First-principles data

r²SCAN+D3(BJ)-ATM run on monoclinic CsK₂TlF₄ (Cm) finished: mean electronic relative permittivity = 2.493, long-wavelength refractive index (mean over directions) = 1.579
r2SCAN run on tetragonal K₂AgSbO₄ (I4̄), biaxial ε_∥ = +2%, (001) plane finished: mean electronic relative permittivity = 3.286, long-wavelength refractive index (mean over directions) = 1.813
PBEsol run on cubic Be₄S₃O (P4̄3m) finished: mean electronic relative permittivity = 5.266, long-wavelength refractive index (mean over directions) = 2.295, birefringence (extraordinary less ordinary index) = 0.000
r2SCAN run on RbScGeBr6 (P312) finished: mean electronic relative permittivity = 3.477, long-wavelength refractive index (mean over directions) = 1.865, birefringence (extraordinary less ordinary index) = -0.280
PBEsol run on K2Sr2AsP (P-4m2), on the lattice of K2Ba2AsP (remark: doubtful) finished: mean electronic relative permittivity = 5.977, long-wavelength refractive index (mean over directions) = 2.445
PBEsol run on monoclinic ordered Cs₀.₅K₁.₅AuAs (Pm) (remark: doubtful) finished: mean electronic relative permittivity = 7.495, long-wavelength refractive index (mean over directions) = 2.738
PBEsol run on tetragonal BeSiN₂ (I4̄2d) finished: mean electronic relative permittivity = 4.443, long-wavelength refractive index (mean over directions) = 2.108, birefringence (extraordinary less ordinary index) = -0.041
PBEsol run on CsKAuP (P21/m) (remark: doubtful) finished: mean electronic relative permittivity = 7.293, long-wavelength refractive index (mean over directions) = 2.701
r2SCAN run on monoclinic BiO₂ (C2/c) finished: mean electronic relative permittivity = 6.285, long-wavelength refractive index (mean over directions) = 2.507
HLE16 run on Li2ZnSi (F-43m) finished: mean electronic relative permittivity = 17.48, long-wavelength refractive index (mean over directions) = 4.181, birefringence (extraordinary less ordinary index) = 0.000
PBEsol run on hexagonal NaGaSi (P6₃/mmc) (remark: doubtful) finished: mean electronic relative permittivity = 29.64, long-wavelength refractive index (mean over directions) = 5.444
PBEsol run on trigonal ordered Mg₀.₁₂₅Zn₀.₈₇₅O (P3m1), biaxial ε_∥ = +3%, (0001) plane (remark: doubtful) finished: mean electronic relative permittivity = 4.809, long-wavelength refractive index (mean over directions) = 2.193
LDA run on Sr2P2O7 (C2/m) finished: mean electronic relative permittivity = 2.717, long-wavelength refractive index (mean over directions) = 1.648
r2SCAN run on trigonal HfZr₂SiC₄ (P3m1), (112̄0) biaxial strain, ε_∥ = +1.5%, ε_⊥ = 0 (remark: doubtful) finished: mean electronic relative permittivity = 12.32, long-wavelength refractive index (mean over directions) = 3.510
r2SCAN run on LaY2Tl3S3TeSe2 (Cm) finished: mean electronic relative permittivity = 7.031, long-wavelength refractive index (mean over directions) = 2.651
PBEsol run on orthorhombic CaSiPAs (I2₁2₁2₁) (remark: doubtful) finished: mean electronic relative permittivity = 11.05, long-wavelength refractive index (mean over directions) = 3.324
SG4 run on trigonal SrBi₂O₆ (P3̄1m) finished: mean electronic relative permittivity = 4.388, long-wavelength refractive index (mean over directions) = 2.095
LDA run on Mg2SO (Cmmm) finished: mean electronic relative permittivity = 3.742, long-wavelength refractive index (mean over directions) = 1.934
PBEsol+D3(BJ) run on tetragonal MgGeP₂ (I4̄2d) (remark: doubtful) finished: mean electronic relative permittivity = 9.582, long-wavelength refractive index (mean over directions) = 3.095
r2SCAN run on tetragonal ordered Ba₀.₅Ca₀.₅WS₄ (I4̄) finished: mean electronic relative permittivity = 5.630, long-wavelength refractive index (mean over directions) = 2.373
r2SCAN run on tetragonal TaPO₅ (P4/nmm) finished: mean electronic relative permittivity = 3.714, long-wavelength refractive index (mean over directions) = 1.927, birefringence (extraordinary less ordinary index) = 0.053
PBEsol run on orthorhombic Li₂GeSe₂Te (Imm2), biaxial ε_∥ = +3%, (001) plane (remark: doubtful) finished: mean electronic relative permittivity = 7.090, long-wavelength refractive index (mean over directions) = 2.663
r2SCAN run on monoclinic CuAgGe₂N₂O₂ (Pm) finished: mean electronic relative permittivity = 5.076, long-wavelength refractive index (mean over directions) = 2.253
EV93 run on tetragonal Sr₂CdO₃ (I4/mmm), at a pressure of 8 GPa finished: mean electronic relative permittivity = 4.336, long-wavelength refractive index (mean over directions) = 2.082, birefringence (extraordinary less ordinary index) = 0.007
PBEsol run on monoclinic ordered InBr₀.₇₅Cl₀.₂₅ (Cm) (remark: doubtful) finished: mean electronic relative permittivity = 8.474, long-wavelength refractive index (mean over directions) = 2.911
r²SCAN+D3(BJ)-ATM run on beta-Al₂TiO₅, uniaxially strained by +2.4% along [010] finished: mean electronic relative permittivity = 3.862, long-wavelength refractive index (mean over directions) = 1.965 [experiment: unstrained Al2TiO5 (Cmcm): refractive index 2.025 (at 589 nm, least principal value)]
LDA run on BeMg3Te4 (I-42m) finished: mean electronic relative permittivity = 6.121, long-wavelength refractive index (mean over directions) = 2.474, birefringence (extraordinary less ordinary index) = -0.011
PBEsol run on Mg3NBi (Pm-3m) (remark: doubtful) finished: mean electronic relative permittivity = 19.29, mean lattice thermal conductivity at 300 K = 6.441 W/(m K), mean lattice thermal conductivity at 300 K with a single isotope of each element = 6.569 W/(m K), long-wavelength refractive index (mean over directions) = 4.392
r2SCAN run on SrPdO3 (Cmcm) (remark: doubtful) finished: mean electronic relative permittivity = 8.522, long-wavelength refractive index (mean over directions) = 2.919
PBEsol run on orthorhombic SrPb₄SeS₄ (Imm2) (remark: doubtful) finished: mean electronic relative permittivity = 13.93, long-wavelength refractive index (mean over directions) = 3.732
PBEsol run on rhombohedral CaMg₂WO₆ (R3) finished: mean electronic relative permittivity = 4.158, long-wavelength refractive index (mean over directions) = 2.039, birefringence (extraordinary less ordinary index) = -0.035
PBEsol run on cubic Ca₃SbBr₃ (Pm3̄m) finished: mean electronic relative permittivity = 5.337, long-wavelength refractive index (mean over directions) = 2.310, birefringence (extraordinary less ordinary index) = 0.000